Computed values

formula; symmetry; case; theory; remark; result
reaction Ru(PhEt)(chd)* → Ru(cyclo[CH2CHCHCHCHCH])(PhEt)* + H* on Ru(0001) precovered with 5.0 O per nm²; -; 1.59 nm² cell, PhEt: ethylbenzene, chd: 1,3-cyclohexadiene; harmonic transition-state theory on rev-vdW-DF2; "this method missed its lab check on clean surfaces' barriers; may be too fast, as any rise to the separated fragments isn't counted"; "log10 k_fwd (s⁻¹) at 200 °C -1.2; log10 k_fwd (s⁻¹) at 300 °C 1.3; log10 k_fwd (s⁻¹) at 400 °C 3.1"
hydroxylated (101) surface of α-cristobalite SiO2, 4.9 OH nm⁻², all single silanols; -; "reaction O-SiMe2(NMe2)* + H2O + H2O → O-SiMe2(OH)* + HNMe2 + H2O (co-reactant's ligand exchange; following O-H* + SiMe2(NMe2)2 → O-SiMe2(NMe2)* + HNMe2; the grafted Si is bonded to one O of the surface), 1.63 nm² surface cell"; ωB97M-V//r2SCAN+rVV10 with a CCSD(T) cluster correction; r2SCAN+rVV10 missed its lab check on barriers; "surface reaction barrier from the adsorbed reactant, E_act 0.76 eV; transition-state energy relative to the separated reactants 0.05 eV; Ea,rev (from adsorbed products) 1.21 eV; energetic span of the reaction path, desorption included (largest rise from any state to a later one) 0.90 eV"
surface-bound Si(CH3)3(OC(CH3)(CHC(CH3)(O))) on Mo(110); -; -; r2SCAN+rVV10//rev-vdW-DF2; the same calculation in rev-vdW-DF2 missed its lab check on binding energies; "harmonic-oscillator adsorption free energy at 10 Pa, 200 °C -2.13 eV; harmonic-oscillator adsorption free energy at 10 Pa, 300 °C -1.78 eV; harmonic-oscillator adsorption free energy at 10 Pa, 400 °C -1.44 eV"
4H-SiC; P63mc; F on C's site, 4H polytype, charge -1, on the C site with 4 Si at 1.88 to 1.90 Å, atom: C with 4 Si at 1.85 to 1.89 Å, 2.6 Å from the defect; PBEsol ΔSCF on r2SCAN geometries; such values missed their lab check; "C 1s core-level shift relative to the same site in the perfect crystal -0.48 eV; ΔEB(C 1s) relative to the perfect-crystal C site average -0.45 eV"
amorphous HfO2 with 6.7 OH per nm²; -; "HfCl4 adsorbed on a full inhibitor layer of HCOOH (bound by HCOOH + OH* → CHO2* + H2O; 6.7 per nm²), less one molecule per cell,, 1.19 nm² cell"; transition-state theory on optB88-vdW//r2SCAN+rVV10; "not checked against measurements; one patch of a glass that a learned potential made; with estimated vibrations"; "Arrhenius activation energy of molecular desorption at 250 °C 1.26 eV; log10 of the molecular desorption rate constant in s⁻¹ at 150 °C 3.2; log10 of the molecular desorption rate constant in s⁻¹ at 250 °C 6.1; log10 of the molecular desorption rate constant in s⁻¹ at 350 °C 8.0"
bare Al(111); -; "surface Al atom (bonded to 9 Al, and to Ga of the adsorbate; 0.1 Å above the adsorbate-free surface's top heavy atom; one of 2 alike) beside reacted GaMe3 (split into C2H6Ga (on Al) and CH3 (on Al)), coverage 0.91 per nm²"; r2SCAN+rVV10; other products may be lower; "shortest Al–Al bond length 2.78 angstrom; max. Al-Al bond distance 2.91 angstrom; bond length between surface Al and adsorbate Ga 2.66 angstrom"
ZrO2:(In,Nb) in the polar Pca2₁ phase, on 3.12% and 3.12% of cation sites respectively; -; unstressed, disorder represented by a single Zr30InNbO64 quasirandom cell; DFT-r2SCAN; not checked against measurements; "a lattice parameter 5.287 angstrom; lattice parameter b 5.068 angstrom; c lattice parameter 5.096 angstrom"
silicon (100) surface, 2×1 dimer reconstruction, with one hydrogen atom on each dimer atom; -; reaction Si-H* + MoCp2H2 → Si-MoH2(C5H5)* + CpH (MoCp2H2 = bis(cyclopentadienyl)dihydridomolybdenum), 1.18 nm² supercell; HSE06-D3(BJ)//r2SCAN+rVV10; "r2SCAN+rVV10 missed its lab check on barriers; a higher saddle may lie on the way; a lower path may exist"; "ETS − EIS, with the adsorbed state as initial state (IS) 1.46 eV; transition-state energy relative to the separated reactants 0.82 eV"
defective TiO2 (structure type α-PbO2) with 1 O missing and 1 Ti substituted by Ba in 16 f.u.; -; most favorable arrangement found, P1 symmetry, no external stress; r2SCAN+rVV10; "not checked against measurements; the α-PbO2-type cell is partly reconstructed; the α-PbO2-type cell's phonons weren't tested"; "average Ti bond length 1.923 angstrom; effective co-ordination number of titanium 5.2; average Ba bond length 2.699 angstrom; effective co-ordination number of barium 8.5"
an extra Na atom in amorphous Ta3N5; -; charge +1, Fermi level at mid-gap, mean over cells' lowest sites; DFT-r2SCAN; "not checked against measurements; a learned potential made the glass"; "heat of solution relative to bulk Na -2.57 eV; solution energy with a gas-phase Na atom as reference -3.65 eV"
amorphous In-Ga-Zn oxide (In:Ga:Zn = 2:3:1); -; Ga atom (bonded to 4 O at 1.81 to 1.91 Å), defect-free, quenched sample 1; LAK on r2SCAN geometries; "such values missed their lab check; a learned potential made the glass; the sign means little, as η is near 1"; ⁷¹Ga QCC (C_Q) 9.8 MHz
(0001) surface of β-Si3N4 bearing 6.0 NH2 and 6.0 NH per square nanometer; -; band of the symmetric N-H stretch of weakly hydrogen-bonded NH2 bonded to Si (3 modes per cell) at the reacting site before the step N-H* + Hf(OMe)4 → N-Hf(OMe)3* + MeOH, cell area 1.5 nm²; rev-vdW-DF2; -; ⟨d⟩ of the stretching bonds 1.021 angstrom
CH3 on Al-terminated theta-phase CuAl2(001) with a preadsorbed nitrogen density of 8.2 × 10¹⁴ atoms/cm²; -; surface cell area 1.46 nm²; rev-vdW-DF2; "the surface itself rearranges; the search may have missed a lower arrangement of the layer; may include a further rebuilding of the surface"; "d(C_ads–Al_surf), shortest 2.10 angstrom; longest intra-adsorbate C-H bond length 1.11 angstrom"
added Zn atom in a-LaAlO3; -; ground-state site in each structural model, averaged over models; DFT-r2SCAN; "not checked against measurements; a learned potential made the glass"; (2+/0) level relative to the valence band maximum 2.96 eV
wurtzite-type GaN with magnesium substituted on 8.33% and germanium on 8.33% of the cation sites; -; unstressed, disorder represented by a single Ga40Mg4Ge4N48 quasirandom cell; DFT-PBEsol; the same calculation in r2SCAN+rVV10 missed its lab check; "ε∞,⊥ 5.84; high-frequency dielectric constant parallel to the c axis 6.03"
amorphous In-Zn oxide (In:Zn = 1:2); -; "O atom (bonded to 3 In and 1 Zn; 3.44 Å from the defect) at interstitial H (charge +1; as a hydroxyl; nearest metals Zn at 2.4 Å, Zn at 2.6 Å, Zn at 2.6 Å, In at 2.7 Å and Zn at 2.8 Å)"; DFT-r2SCAN; "not checked against measurements; a learned potential made the glass; without the cell's charged background, about 0.2 eV higher per unit of positive charge; with the core hole its sign may differ"; "initial-state O 1s core-level binding energy shift relative to the O average in the defect-free film 0.12 eV; change in the atom's initial-state O 1s binding energy on introducing the defect -0.06 eV"